{"formula": "Cu2 Ge1 La1 Si1 Y1", "sg": "P3m1", "xc": "DFT (r2SCAN)", "average Bader volume per La atom [Å^3]": 22.5, "average Bader volume per Y atom [Å^3]": 15.3, "average Bader volume per Cu atom [Å^3]": 17.4, "average Bader volume per Ge atom [Å^3]": 24.7, "average Bader volume per Si atom [Å^3]": 24.2}
{"formula": "RbInF4·2H2O", "sg": "C2/c", "xc": "hybrid DFT (HSE06)", "theoretical lowest direct bandgap [eV]": 7.23, "theoretical Eg^SOC [eV]": 7.15}
{"formula": "Ca2 Cu1 Ni1 Sn4", "sg": "Amm2", "xc": "DFT (r2SCAN)", "absorption cross section per unit volume of a small sphere in water from 400 to 700 nm [μm²/μm³]": 15, "absorption cross section per unit volume of a small sphere in water from 700 to 1350 nm [μm²/μm³]": 7.8}
{"formula": "Fe1 Nb1 V1", "sg": "Amm2", "xc": "DFT (r2SCAN)", "K0 [GPa]": 178}